{"compound": "cubic yttrium(III) oxide", "system": "F at the O position, charge 0, spin 1/2, about C1 symmetry, nucleus: Y with 5 O at 2.21 to 2.37 Å and 1 F at 2.60 Å, with the most spin", "method": "PBEsol on HSE06 geometries", "remark": "this charge is never the stable one", "Voronoi spin population of the atom [electrons]": 0.208}
{"compound": "indium zinc oxide (amorphous, 1 In per 3 Zn)", "system": "O atom (bonded to 1 In and 2 Zn; 3.35 Å from the defect) at an O vacancy (charge 0; the missing O was bonded to 1 In and 3 Zn; nearest metals Zn at 1.7 Å, In at 1.9 Å, Zn at 1.9 Å, Zn at 2.2 Å and Zn at 3.0 Å)", "method": "HSE06 on r2SCAN geometries", "remark": "such values missed their lab check; a learned potential made the glass; it may ionize in a larger cell", "¹⁷O QCC (C_Q) [MHz]": 5.40}
{"compound": "low-density amorphous structure of InGaZnO4 at 5.24 grams per cubic centimetre", "system": "In atom (bonded to 5 O at 2.03 to 2.29 Å), defect-free, quenched sample 7", "method": "r2SCAN with semicore states", "remark": "such values missed their lab check, which had only other elements; a learned potential made the glass", "nuclear quadrupole interaction constant C_Q(¹¹⁵In) [MHz]": -141}
{"compound": "anatase cell of 8 TiO2 units with nitrogen replacing 1 of the oxygen atoms and 1 H in the interstices", "system": "lowest arrangement found, stress-free, space group Cm, the ideal anatase cell's axes a ≤ b", "method": "LDA", "remark": "the same calculation in r2SCAN+rVV10 missed its lab check", "frequency of the soft mode polarized along a [cm⁻¹]": 210, "soft-mode frequency ωs in the b direction [cm⁻¹]": 247, "c-axis soft-mode frequency [cm⁻¹]": 342, "soft-mode share of the a-axis lattice permittivity": 0.12, "proportion of the ionic dielectric response along b arising from the soft phonon": 0.44, "relative weight of the soft mode in the phonon part of the permittivity (E ∥ c)": 0.68}
{"compound": "gas-phase dissociative ionization e⁻ + WO2H(OiPr) → W(O)H(OiPr) + O⁺ + 2 e⁻", "method": "PBE0-D3(BJ)//ωB97X-D3(BJ)", "remark": "not checked against measurements", "thermodynamic energy threshold E_thr at 0 K [eV]": 21.10}
{"compound": "interstitial H at the interfaces of Si3N4 on both polar surfaces of Al0.25Ga0.75N", "system": "3.6 Å into the Al0.25Ga0.75N from interface 1, the metal face, (0001), of Al0.25Ga0.75N against Si3N4, bonded to 1 N at charge +1, bonded to 1 Al + 2 Ga at charge -1", "method": "TASK", "remark": "one site in one model; a metastable level in HSE06; the H stays a proton, with its electrons on the stack's own atoms; its depth differs with its charge; the same calculation in HSE06 missed its lab check", "ε(0/-1) − E_VBM, Al0.25Ga0.75N [eV]": 1.86}
{"compound": "MgSiO3 (amorphous)", "system": "reaction Mg-O + HF → Mg-F + H-O of one molecule with one Mg-O bond, lowest found in a search over such bonds", "method": "r2SCAN on r2SCAN+rVV10 geometries", "remark": "the same calculation in r2SCAN+rVV10 missed its lab check on reaction energies; a learned potential made the glass; the search is unsure in glasses with a metal", "E(product) − E(empty glass) − E(free molecule) [eV]": -1.60}
{"compound": "holes self-trapped as a peroxide in the +2 charge state in amorphous indium zinc oxide (In:Zn atomic ratio 1:1)", "system": "on atoms within a few Å of an O site at the top of the valence band, originally bonded to Zn at 1.97 Å, Zn at 2.05 Å, In at 2.15 Å, In at 2.19 Å", "method": "HISS", "remark": "a learned potential made the glass; not checked against measurements, and a related check on crystals missed; one site in one model; includes a lasting rearrangement of the glass", "Ec − ε(2+/0) [eV]": 1.44, "ε(2+/0) − Ev [eV]": 1.54}
{"compound": "an O vacancy in amorphous Ga-Zn oxide (Ga:Zn = 1:5)", "system": "mean over O sites bonded to 5 Zn", "method": "r2SCAN", "remark": "a learned potential made the glass; not checked against measurements", "E − ⟨E⟩ over O sites at q = +2 [eV]": -0.49}
{"compound": "regular O atom near the interface between a-Al2O3 and the bixbyite-structure In2O3(001) beneath it", "system": "5.2 Å into the amorphous Al2O3 from interface 1, total charge +1, reaction: among the atoms of O-H, a step that breaks Al-O, Al-O and O-H and forms In-O, Al-O, Al-O, Al-O and O-H", "method": "r2SCAN + harmonic transition-state theory", "remark": "one path at one site in one model; a more direct path may be much lower; only H's modes are counted; no tunnelling; not checked against measurements", "H/D KIE for the forward step at 125 °C": 3.7, "H/D KIE for the forward step at 400 °C": 2.3, "kinetic isotope effect on the reverse rate constant, kH/kD, at 125 °C": 3.5, "kinetic isotope effect on the reverse rate constant, kH/kD, at 400 °C": 2.3}
{"compound": "uncovered, distorted (100) face of TaN in its cubic phase", "system": "reacted acetylacetone (enol) (split into C5H7O (on Ta) and OH (on Ta)), coverage 0.65 per nm²", "method": "r2SCAN on r2SCAN+rVV10 geometries", "remark": "the thin slab distorts; the surface is metastable, as it has a lower form; other products may be lower", "WF after adsorption [eV]": 3.28}
{"compound": "quartz (silicon dioxide)", "space_group": "No. 154", "system": "interstitial Ag atom, net spin 1 μB at charge 0 and 0 μB at charge -1, in a metastable form at charge -1", "method": "HISS", "remark": "one charge is never the lowest (negative U)", "total mass-weighted distortion ΔQ (0/-1) [amu^½ Å]": 2.90, "largest atomic displacement between the 0 and -1 charge states [Å]": 0.27}
{"compound": "NH2/NH-terminated amorphous Si3N4 (4.3 NH2/nm², 4.3 NH/nm²)", "system": "reaction [C2H3O2]* + Mo(NtBu)2(NMe2)2 → NMe2* + [C2H3O2]Mo(NtBu)2(NMe2) (Mo(NtBu)2(NMe2)2 = bis(tert-butylimido)bis(dimethylamido)molybdenum) at a full inhibitor layer of acetic acid (bound by AcOH + NH2* → C2H3O2* + NH3; 4.3 per nm²), 1.16 nm² cell", "method": "optB88-vdW//r2SCAN+rVV10", "remark": "not checked against measurements; its edge-sharing tetrahedra may be unusually reactive; one patch of a glass that a learned potential made; other bonds change too; the slab has a lower form", "ΔE_rxn (separated reactants → adsorbed products) [eV]": 0.12, "net reaction energy with reactants and products at infinite separation [eV]": 1.25}
{"compound": "a-SiCN:H (39 at.% H, Si36N22C28H54)", "system": "reaction Si-N + CH3OH → Si-OCH3 + H-N of one molecule with one Si-N bond, at one 1.79 Å bond picked for a low product, with the attacked Si bonded to 4 N, and the leaving N to 3 Si at angles of 112° and 127° to the bond", "method": "r2SCAN+rVV10", "remark": "the glass is a bond-switching model", "ΔZPE of the pre-reaction complex (vs. free molecule + bare glass) [eV]": 0.03, "change in zero-point energy from the isolated gas molecule and empty glass to the transition state [eV]": -0.05, "reaction-energy zero-point correction ΔZPE (free gas and pristine glass as reference) [eV]": 0.08}
{"compound": "Co4/Ag(111)", "system": "lowest heaped or upright form", "method": "r2SCAN+rVV10", "smallest Co-Co separation within the cluster [Å]": 2.27, "min. distance to a surface silver atom [Å]": 2.60, "Bader net charge on the supported cluster (positive = electron-deficient) [e]": 0.48, "sum of the Hirshfeld spin moments of the cluster atoms [Bohr magnetons]": 8.5, "E_adh (vs. isolated cluster at its as-adsorbed geometry, positive if bound) [eV]": 5.39}
{"compound": "Ti2PbC", "space_group": "P63/mmc", "system": "(11-20) top surface, current in that plane and perpendicular to [1-100], single crystal with fully diffuse surfaces", "method": "r2SCAN + a Boltzmann size-effect model", "remark": "not checked against measurements; its bulk resistivity comes from a calculation that missed its lab check", "resistivity at 295 K for a film thickness of 5 nm [μΩ-cm]": 89.2, "resistivity at 295 K for a film thickness of 10 nm [μΩ-cm]": 73.7, "resistivity at 295 K for a film thickness of 20 nm [μΩ-cm]": 65.2}
{"compound": "BuPO3H2 adsorbed on bare RuO2(110)", "system": "coverage 0.85 per nm², intact", "method": "r2SCAN+rVV10", "remark": "the slab's magnetism is unchecked; the slab's magnetism is probably much exaggerated; at best metastable, as a reacted form is lower in r2SCAN+rVV10", "deformation energy of the surface [eV]": 0.22, "deformation energy of the adsorbate [eV]": 0.60, "interaction energy between the deformed adsorbate and the deformed surface [eV]": -3.58, "non-local dispersion part of the adsorption energy [eV]": -0.73}
{"compound": "wz-AlN:B,La with 8.33% B and 8.33% La as percentages of all cation sites", "system": "stress-free, one quasi-random Al40B4La4N48 cell, single domain", "method": "r2SCAN+rVV10", "remark": "not checked against measurements", "33 component of the piezoelectric stress tensor e [C/m²]": 1.68, "31 component of the piezoelectric stress tensor e [C/m²]": -0.48, "15 component of the piezoelectric stress tensor e [C/m²]": -0.45, "effective piezoelectric stress coefficient e31,f of a clamped film [C/m²]": -1.09}
{"compound": "ethyl thiol on an unpassivated copper (100) surface", "system": "coverage 0.99 per nm², intact", "method": "r2SCAN+rVV10", "Bader net charge on the adsorbed molecule or its fragments [e]": 0.02, "Δφ upon adsorption [eV]": -1.12}
{"compound": "bare α-Al2O3(0001)", "system": "ordered monolayer of the thiol C12H26S (R-SH → RS* + H*, R = dodecyl, H* on a surface anion), 3.41 molecules per nm², 2 per cell", "method": "rev-vdW-DF2", "remark": "not checked against measurements", "energy of reaction per attached molecule starting from the unfunctionalised substrate and the gas (negative if downhill) [eV]": -2.34, "ΔE_rxn per unit area (vs uncoated surface + gas, negative if exothermic) [eV/nm²]": -8.0}
{"compound": "amorphous In-Ga-Zn-O (In:Ga:Zn = 2:1:2)", "system": "In atom (bonded to 5 O; to 6 O without the defect; 2.59 Å from the defect) at an O vacancy holding one H (charge +1; as H on metal; the missing O was bonded to 2 In, 1 Ga and 1 Zn; nearest metals Zn at 1.9 Å, In at 2.2 Å, Ga at 2.4 Å, In at 2.6 Å and Zn at 3.1 Å)", "method": "HSE06 on r2SCAN geometries", "remark": "such values missed their lab check, which had only other elements; a learned potential made the glass", "nuclear quadrupole interaction constant C_Q(¹¹⁵In) [MHz]": 207}
{"compound": "bulk crystalline MgF2", "space_group": "P42/mnm", "system": "etch reaction MgF2(s) + 2 HBr(g) → MgBr2(g) + 2 HF(g)", "method": "r2SCAN+rVV10", "overall ΔE per removed atom [eV]": 3.77}
{"compound": "stepped (000-1) surface of 4H-SiC (bilayer step height), all other surface sites capped by H", "system": "reaction C3H8(g) → CH(CH3)2* + H* (dissociative adsorption) at two neighbouring atoms of a step's edge (bare Si and bare Si), 2.62 nm² cell", "method": "ωB97M-V//r2SCAN+rVV10", "remark": "r2SCAN+rVV10 missed its lab check on barriers; a spin crossing wasn't calculated; a structure isn't fully relaxed; its electronic state is in doubt", "transition state energy with respect to the isolated reactants [eV]": 0.44}
{"compound": "rupture of the Si–N linkage of Si(NHSiH3)(NH2)2–NHSiH3 (a molecular model of silicon nitride) by HF and H3O⁺ acting together in water", "system": "3 further explicit waters, etchant at 1 mol/L, its parts already together, associative path", "method": "ωB97M-V/SMD//B3LYP-D4", "remark": "this method missed its lab check", "Gibbs free energy of association of the separated reactants into the reactant complex at 25 °C [kJ mol⁻¹]": -27.9, "activation free energy from the separated reactants to the first transition state (Si–F bond formation) at 25 °C [kJ mol⁻¹]": -16.5, "G_rel of the 1st intermediate (adduct, T = 25 °C, referenced to separated reactants) [kJ mol⁻¹]": -108.0, "Gibbs free energy of TS2 (Si–O bond formation) relative to the separated reactants at 25 °C [kJ mol⁻¹]": -59.8, "relative free energy at 25 °C of the adduct formed as the second intermediate, with the sum of the isolated reactants set to zero [kJ mol⁻¹]": -88.3, "G_rel of the 3rd intermediate (adduct, T = 25 °C, zero at isolated reactants) [kJ mol⁻¹]": -62.1}